Calculated properties

At the HSE06 on r2SCAN geometries level, an In atom (bonded to 5 O; 3.72 Å from the defect) at an O vacancy holding one H (charge -1; as H on metal; the missing O was bonded to 1 In and 2 Ga; nearest metals Ga at 1.5 Å, Zn at 1.6 Å, Zn at 2.3 Å, Ga at 2.5 Å and Ga at 3.0 Å) in amorphous InGaZnO4 (remark: such values missed their lab check, which had only other elements; a learned potential made the glass; metals trap two of the electrons, and in HSE06 such forms are almost never as stable as charge +1) shows a quadrupole coupling C_Q of ¹¹⁵In of 293 MHz.